DFT results

At the r²SCAN ΔSCF on r²SCAN+rVV10 geometries level, a surface Ir atom (bonded to 2 H, O and 9 Ir, and to C of the adsorbate; 0.9 Å below the adsorbate-free surface's top heavy atom) beside reacted Ta(NMe2)5 (split into C10H28N5Ta (on Ir and O) and 2 × H (on Ir)) on p(2×2)-O/Ir(111) (0.25 ML, fcc hollow) (surface concentration Γ = 0.98 nm⁻²) (remark: its lab check passed, but had no case like this; other products may be lower) shows an Ir 4f7/2 core-electron binding energy (CEBE) from E<sub>F</sub> on a scale anchored to one measured line of 60.81 eV, a ΔBE(Ir 4f7/2) vs. the substrate peak of 0.00 eV, an Ir 4f7/2 BE shift from the substrate line (initial-state part only) of -0.18 eV and a final-state component of the Ir 4f7/2 CLS (referenced to the substrate line) of 0.18 eV.